ordered Mg<sub>0.5</sub>Zn<sub>0.5</sub>O [I4<sub>1</sub>/amd], (001)-plane biaxial strain: -1.5% by DSH -> calculated band gap 4.9 eV [experimental value: Mg0.5Zn0.5O (alloy): band gap = 4.5 eV (film)]
GePd<sub>5</sub> [C2/m] by MACE-MPA-0 (machine-learned potential) (remark: without LO-TO splitting) -> highest-frequency Γ mode without LO–TO splitting 230 cm^-1
ordered Mg<sub>0.4</sub>Zn<sub>0.6</sub>S<sub>0.4</sub>Te<sub>0.6</sub> [R3m] by PBEsol (remark: doubtful) -> mean high-frequency relative permittivity 6.957, κ<sub>l</sub>,avg (300 K) 4.318 W/m·K, lattice contribution to the thermal conductivity normal to the c axis at 300 K 5.149 W/m·K, c-axis lattice thermal conductivity at 300 K 2.656 W/m·K, mean κ<sub>lat</sub> of the monoisotopic crystal at T = 300 K 4.422 W/m·K, isotropically averaged refractive index n(λ → ∞) 2.638
O<sub>5</sub>SeTi<sub>6</sub> [P-62m], (10-10)-plane biaxial strain: -2% by CHGNet 0.3.0 (machine-learned potential) -> strain-induced change in total energy 4.899 meV per atom, mean biaxial stress (tension positive) -4.096 GPa
ordered Ba<sub>2</sub>Si<sub>0.5</sub>Ge<sub>0.5</sub> [R-3m] by LDA -> E<sub>form</sub> -0.4 eV/atom
Al<sub>8</sub>Nb<sub>2</sub>Ni [P4/mmm] by MACE-MPA-0 (machine-learned potential) -> lowest zone-center optical phonon frequency (negative if imaginary) 100.5 cm^-1
In2PSb [P3m1] by r2SCAN -> E<sub>form</sub> -0.2 eV/atom
ordered Mg<sub>0.25</sub>Zn<sub>0.5</sub>Cd<sub>0.25</sub>S<sub>0.75</sub>Se<sub>0.25</sub> [Cm] by vdW-DF-C09 -> conduction-band effective mass 0.16 mₑ